Calculated properties

Q: What does DFT-LDA give for Pca21 Hf0.5Zr0.5O2 with Se replacing 6.25% of the anions (zero pressure, single Hf16Zr16O60Se4 SQS realization, uniform (no nucleation or domain walls) switching via Pbcm with through-plane O displacement past the cations) (remark: the same calculation in r2SCAN+rVV10 missed its lab check; real films switch at far lower fields)?
A: The intrinsic coercive field from max. dE/dP along the path, forward switching is 7.7 MV/cm and the intrinsic coercive field from the maximum slope of the switching path, backward is 7.4 MV/cm.

Q: What does transition-state theory with Eckart tunneling on ωB97M-V//ωB97X-D3(BJ) give for the gas-phase conversion of InCl3 to In(CH3S)Cl2 via protonolysis by CH3SH with release of HCl (remark: this method missed its lab check on rates)?
A: The log₁₀ of the rate coefficient in cm³ molecule⁻¹ s⁻¹ at 100 °C in the high-pressure limit is -14.1, the log₁₀ of the rate coefficient in cm³ molecule⁻¹ s⁻¹ at 200 °C in the high-pressure limit is -14.1, the log₁₀ of the rate coefficient in cm³ molecule⁻¹ s⁻¹ at 300 °C in the high-pressure limit is -14.1 and the log₁₀ of the rate coefficient in cm³ molecule⁻¹ s⁻¹ at 400 °C in the high-pressure limit is -14.1.

Task: estimate the rev-vdW-DF2//r²SCAN+rVV10 result for Hf(OEt)4 adsorbed on hydroxylated anatase TiO2(001), with 4.7 terminal OH per nm² (intact molecule, surface coverage 0.39 nm^-2) (remark: not checked against measurements; the real surface's reconstruction is left out; counts from the monomer, though the vapour can be largely dimers).
Answer: adsorption energy, defined as E(adsorbate/surface) − E(surface) − E(free adsorbate) -2.22 eV

Q: What does rev-vdW-DF2 give for HCO adsorbed on Mo(110) already carrying 7.1 CO adsorbates per square nanometre (A = 1.12 nm²) (remark: the layer rearranges into a higher form than its reference, and a lower one may exist)?
A: The shortest C-Mo distance (adsorbate C, surface Mo) is 2.16 Å, the shortest O-Mo distance (adsorbate O, surface Mo) is 2.10 Å, the C–H bond length in the adsorbate is 1.10 Å and the C–O bond length in the adsorbate is 1.40 Å.

Q: What does r²SCAN-D4//ωB97X-D3(BJ) give for the gas-phase dissociation Si(OMe)3(dmae) → Si(OMe)2(dmae) + OCH3 (dmae: 2-dimethylaminoethoxo) (remark: not checked against measurements)?
A: The energy required to break the bond at T = 0 K is 4.75 eV.

Q: What does HSE06-D3(BJ)//r²SCAN+rVV10 give for the reaction In(CH3)2* → InCH3* + CH3* (decomposition of an adsorbed fragment; the group's CH3 moves to a surface Ga atom that is three or more bonds from its site, and its In atom bonds to a surface Ga atom that is bonded to its site) at two bonded surface atoms (Ga-CH3 and Sb-In(CH3)2) on otherwise bare GaSb(110) (surface supercell of 1.58 nm²) (remark: not checked against measurements; the surface rearranged as it relaxed)?
A: The reaction energy is 0.40 eV and the ΔE_r to the product at the lowest-energy site found is -0.20 eV.

Task: estimate the HSE06 hybrid DFT result for manganese replacing lanthanum (Mn(La)) in A-type lanthanum(III) oxide (charge -1, spin 5/2, about C3v symmetry, nucleus: La with 7 O at 2.37 to 2.82 Å, 3.91 Å from the atom with the most spin, mean of 6 alike) (remark: hardly checked against measurements for such a metal; the isotropic part lacks core polarization).
Answer: isotropic hyperfine constant a_iso of ¹³⁹La 0.39 MHz and anisotropic ¹³⁹La hyperfine coupling constant b (A∥ = a + 2b) 0.14 MHz

Task: estimate the r²SCAN+rVV10 result for the band of the symmetric C-H stretch of CH3 bonded to N (2 modes per cell) at the reacting site after the step SiMe3(NMe2) → SiMe3* + NMe2* on bare (100)-oriented Cu (simulation cell of 1.0 nm²) (remark: such values missed their lab check in r2SCAN+rVV10; the product may have lower forms).
Answer: intensity-weighted centroid of the harmonic frequencies 2885 cm-1, band position with Morse anharmonic correction 2732 cm-1 and harmonic frequency with H replaced by D 2076 cm-1

Task: estimate the r2SCAN meta-GGA result for one impact of a neutral 25 eV H atom on Si3N4 (amorphous, rearranged, with NH2 and NH) (normal incidence, impact line 1.12 Å from a N atom 4.2 Å below the top and 0.41 Å from a Si atom 5.2 Å below the top, slab at 0 K, at peak force on the projectile) (remark: not checked against measurements; one trajectory, not a mean; a learned potential made the glass).
Answer: potential energy with respect to the substrate at rest and the projectile at infinite separation 18.14 eV

Q: What does r2SCAN meta-GGA give for a Zn atom (bonded to 4 O; 2.62 Å from the defect) at interstitial H (charge +1; as a hydroxyl; nearest metals Zn at 2.2 Å, Zn at 2.6 Å, Ga at 2.7 Å, Ga at 2.8 Å and In at 2.9 Å) in a-InGaZnO (In:Ga:Zn = 1:2:1) (remark: not checked against measurements; a learned potential made the glass; without the cell's charged background, about 0.2 eV higher per unit of positive charge; with the core hole its sign may differ)?
A: The Zn 1s binding energy shift in the initial-state approximation, relative to the Zn mean in the pristine film is -0.03 eV and the initial-state contribution to the Zn 1s binding energy shift, referenced to the same atom with no defect present is 0.03 eV.

Q: What does HSE06 hybrid DFT give for oxygen replacing phosphorus (O(P)) in tetragonal ordered In0.5Al0.5P in P-4m2, no. 115 (remark: this method missed its lab check)?
A: The (+/−) defect level above the top of the valence band is 1.10 eV and the (+/−) defect level below the bottom of the conduction band is 1.17 eV.

Q: What does r2SCAN meta-GGA give for an O atom (bonded to 1 In and 2 Ga; 2.92 Å from the defect) at interstitial H (charge -1; as H on metal; nearest metals In at 1.8 Å, Ga at 2.5 Å, Ga at 2.8 Å, Ga at 2.9 Å and Ga at 3.0 Å) in amorphous In-Ga oxide (In:Ga = 2:1) (remark: such values missed their lab check; a learned potential made the glass; usually not the lowest form at this charge; includes a lasting rearrangement of the glass)?
A: The ¹⁷O NMR quadrupolar coupling parameter C_Q is 4.60 MHz and the asymmetry η_Q of the quadrupole coupling tensor is 0.75.

Q: What does PBEsol on HSE06 geometries give for niobium replacing gallium (Nb(Ga)) in gallium(III) nitride (GaN) (spin-1/2 center with charge +1 and roughly C1 symmetry)?
A: The integrated spin density summed over all Ga sites is 0.12 electrons, the integrated spin density summed over all N sites is 0.20 electrons and the integrated spin density summed over all Nb sites is 0.68 electrons.

Task: estimate the optB88-vdW//rev-vdW-DF2 result for the reaction Ru(Me-amd)2(CO)2* → Ru(CH3NC(CH3)NCH2)(Me-amd)(CO)2* + H* on Al-terminated RuAl(100) precovered with 13.6 H per nm² (1.61 nm² cell, Me-amd: N,N'-dimethylacetamidinate) (remark: the same calculation in rev-vdW-DF2 missed its lab check on clean surfaces' barriers; it binds differently on the clean surface).
Answer: ΔE_a,app (covered − clean), with gas-phase reference states -2.02 eV

Q: What does PBE0-D3(BJ)//ωB97X-D3(BJ) give for the gas-phase silylation Ti(N(CH3)2)2Cl2 + Si2H6 → Ti(N(CH3)2)2(SiH3)Cl + SiH3Cl (remark: not checked against measurements)?
A: The 298 K activation enthalpy for the singlet channel measured from the separated-reactant asymptote is 150.8 kJ mol⁻¹.

Task: estimate the DFT (PBEsol) result for F diffusion along the Σ13 (31-40)[0001] symmetric tilt grain boundary in hcp Ru (remark: the same calculation in r2SCAN missed its lab check).
Answer: E_m of the substitutional F–Ru vacancy pair along [0001] 1.58 eV, E_m of the substitutional F–Ru vacancy pair along [5-720] 1.80 eV, migration activation energy E_m of the F interstitial along [0001] 1.13 eV and migration activation energy E_m of the F interstitial along [5-720] 1.81 eV

Q: What does LDA on r²SCAN+rVV10 geometries give for the Pt(111)/Pca2_1-Hf0.5Zr0.5O2(111)/Pt(111) junction in short circuit (6 cation planes thick, ordered alloy, fcc Pt strained to fit the film, abrupt single-domain model, polarization counted from cubic fluorite, with 1/2 N added for each outermost cation at its top interface, polarized toward the top interface) (remark: not checked against measurements; an electrode reconstructed; an electrode reconstructed in the reference capacitor; includes any change in the interface's reconstruction)?
A: The excess-N formation energy E_f relative to the stoichiometric interface (μ_N from N2 at 0 K, uncorrected) is 0.62 eV per N added.

Task: estimate the HSE06 on r²SCAN geometries result for an In atom (bonded to 5 O; 2.93 Å from the defect) at an O vacancy with one H 4.3 Å away (charge +1; as H on metal; the missing O was bonded to 1 In and 2 Ga; the metals nearest to the vacant site are Ga at 1.9 Å, In at 2.0 Å, Ga at 2.3 Å, In at 2.9 Å and Ga at 3.5 Å) in amorphous indium gallium oxide with an atomic In:Ga ratio of 1:2 (remark: such values missed their lab check, which had only other elements; a learned potential made the glass).
Answer: C_Q(¹¹⁵In) 281 MHz

Task: estimate the r²SCAN on r²SCAN+rVV10 geometries result for a Ta atom (in C8H24N4Ta; bonded to 4 N, and to 2 O of the surface) of the adsorbed product of the step O-H* + Ta(NMe2)5 → O-Ta(NMe2)4* + HNMe2 on hydroxylated wurtzite ZnO(0001), with 5.6 bridging OH per nm² (coverage 0.92 per nm²) (remark: the slab has an unscreened polarization field; the product may have lower forms).
Answer: Ta Bader charge (ground state) 2.72 e, Bader atomic charge q(Ta) in the core-hole final state, hole charge counted 2.48 e and Bader electrons gained by the adsorbate upon core-hole creation (overestimates the charge transfer) 0.42

Q: What does r2SCAN meta-GGA give for lanthanum replacing molybdenum (La(Mo)) in hexagonal molybdenum phosphide (MoP) in P-6m2, no. 187?
A: The QTAIM atomic charge q(La) is 1.28 e, the La magnetic moment is 0 μ_B, the relaxation volume is 20.2 Å^3, the shortest La-P interatomic distance is 2.66 Å and the shortest La-Mo interatomic distance is 3.23 Å.

Q: What does ωB97M-V/SMD//B3LYP-D4 give for the aqueous cleavage of the Si-O bond of Si(OH)3-OB(OH)3⁻ (a cluster model of borosilicate glass) by HF2⁻ with NH4⁺ (3 extra explicit H2O, [preassociated etchant] = 1 M, associative mechanism) (remark: this method missed its lab check)?
A: The relative electronic energy of the pre-reactive complex (separated reactants set to zero) is -77.8 kJ mol⁻¹, the relative electronic energy of TS1 (Si–F bond forming, separated reactants = 0) is -41.6 kJ mol⁻¹, the electronic energy of the first intermediate (adduct) relative to the separated reactants is -62.0 kJ mol⁻¹, the electronic energy of TS2 (H transfer) relative to the separated reactants is -30.6 kJ mol⁻¹, the INT2 (adduct) electronic energy relative to infinitely separated reactants is -68.1 kJ mol⁻¹ and the relative electronic energy of TS3 (Si-O scission, separated reactants set to zero) is -61.9 kJ mol⁻¹.

Q: What does transition-state theory on HSE06-D3(BJ) on r²SCAN+rVV10 geometries give for one F atom on free-standing graphene with a divacancy whose 4 rim atoms are replaced by N (remark: not checked against measurements; the atom probably desorbs more easily than it passes; rough, by a factor of ten or more; no tunnelling)?
A: The log₁₀ of the rate in s⁻¹ of crossing the membrane's permeation barrier from the landing site (T = 25 °C) is -21.8 and the log₁₀ of the rate in s⁻¹ of crossing the membrane's permeation barrier from the landing site (T = 400 °C) is -2.7.

Q: What does r²SCAN+rVV10 give for the band of the O-H stretch of weakly hydrogen-bonded OH bonded to Si (one mode per cell) at the reacting site after the step O-H* + MoO2Cl2 → O-MoO2Cl* + HCl on Si(111) with a full monolayer of OH groups in on-top sites (simulation cell of 1.2 nm²) (remark: an idealized termination; the product may have lower forms; rough for a hydrogen-bonded group)?
A: The band position with Morse anharmonic correction is 3549 cm-1.

Q: What does BEEF-vdW on rescaled rev-vdW-DF2 geometries give for the Al-terminated Al3Ta(110) surface with one Al atom at 1.1 Å depth replaced by Ir (remark: the same calculation in rev-vdW-DF2 missed its lab check on pure metals)?
A: The ΔE_sub (Ir from Ir(s), Al to Al(s)) is -0.18 eV and the E_seg (vs. equivalent site 4.0 Å deep, negative when this site is preferred) is -0.74 eV.

Q: What does r²SCAN+rVV10//rev-vdW-DF2 give for the AlH2* + NiCl2* → AlH2Cl* + NiCl* step on the (10-11) surface of Ni2Al3 with Al termination (remark: this method puts whole depositions too far uphill)?
A: The ΔE_r (each adsorbed species calculated separately) is 0.01 eV.

Q: What does r²SCAN+rVV10 give for the reaction Si-H + CH3OH → Si-OCH3 + H2 of one molecule with one Si-H bond in hydrogenated amorphous silicon carbide (SiC:H) with 42% H (modelled as Si40C44H60) (at one 1.48 Å bond picked as typical, with the attacked Si bonded to 1 H and 3 C, and the leaving H to 1 Si, before the molecule comes) (remark: the glass is a bond-switching model)?
A: The q_Bader(attacked Si) is 2.71 e and the q_Bader(leaving H) is -0.67 e.

Task: estimate the r2SCAN meta-GGA result for an In atom (bonded to 6 O; 2.03 Å from the defect) at an O vacancy with one H 6.0 Å away (charge -1; as H on metal; the missing O was bonded to 1 In and 2 Ga; the metals nearest to the vacant site are In at 2.0 Å, Zn at 2.3 Å, Ga at 2.5 Å, Ga at 3.0 Å and In at 3.1 Å) in a-InGaZnO (In:Ga:Zn = 2:3:1) (remark: such values missed their lab check, which had only other elements; a learned potential made the glass; it may ionize in a larger cell; metals trap two of the electrons, and in HSE06 such forms are almost never as stable as charge +1).
Answer: C_Q(¹¹⁵In) -213 MHz and asymmetry η_Q of the quadrupole coupling tensor 0.44

Task: estimate the LAK on r²SCAN geometries result for an O atom (bonded to 1 In and 3 Zn; 2.59 Å from the defect) at an O vacancy holding one H (charge -1; as H on metal; the missing O was bonded to 1 Ga and 3 Zn; nearest metals Zn at 1.7 Å, Ga at 1.8 Å, Zn at 2.1 Å, Zn at 2.1 Å and Ga at 3.4 Å) in a-InGaZnO (In:Ga:Zn = 1:3:6) (remark: such values missed their lab check; a learned potential made the glass; it may ionize in a larger cell; metals trap two of the electrons, and in HSE06 such forms are almost never as stable as charge +1).
Answer: ¹⁷O NMR quadrupolar coupling parameter C_Q 2.74 MHz

Task: estimate the LAK on r²SCAN geometries result for an O atom (bonded to 2 Ga and 2 Zn; 3.08 Å from the defect) at an O vacancy holding one H (charge +1; as H on metal; the missing O was bonded to 4 Zn; nearest metals Zn at 1.7 Å, Zn at 1.9 Å, Zn at 2.1 Å, Zn at 2.4 Å and Zn at 3.4 Å) in amorphous gallium zinc oxide with an atomic Ga:Zn ratio of 1:2 (remark: such values missed their lab check; a learned potential made the glass).
Answer: ¹⁷O NMR quadrupolar coupling parameter C_Q 1.92 MHz

Q: What does r²SCAN+rVV10 with HSE06 band edges give for Bi on the Al site in cubic ordered AlSb0.75As0.25 in P-43m (atomically ordered alloy) (remark: spin-orbit coupling matters here, and is left out; a charge may not be stable)?
A: The (2+/+) defect level above the top of the valence band is 0.15 eV and the (2+/+) defect level below the bottom of the conduction band is 1.28 eV.

Q: What does r²SCAN ΔSCF on r²SCAN+rVV10 geometries give for a C atom (bonded to 2 O and C, and to Ge of the surface) of intact adsorbed CF3COOH on bare Ge(100), with buckled dimers (p(2×2)) (coverage 0.78 per nm²)?
A: The C 1s core ionization energy (relative to the vacuum level of the surface with no adsorbate, calibrated using one experimental peak) is 291.55 eV.

Q: What does HSE06 hybrid DFT give for an H atom in an interstitial position near the boundary between orthorhombic Hf0.5Zr0.5O2(100) and amorphous Al2O3 (1.4 Å into the orthorhombic Hf0.5Zr0.5O2 from interface 1, bonded to 1 O + 1 Zr at charge +1, bonded to 2 Hf + 1 Zr at charge -2) (remark: one site in one model; a metastable level; the H stays a proton, with its electrons on the stack's own atoms; this method missed its lab check; includes rebonding)?
A: The vertical trap level above E_V of orthorhombic Hf0.5Zr0.5O2 for charge -1 to 0 is 0.67 eV, the energy gained by relaxing the defect in charge state 0 from the geometry of charge state -1 is 2.05 eV and the mass-weighted distortion ΔQ (0/-1) is 9.1 amu^½ Å.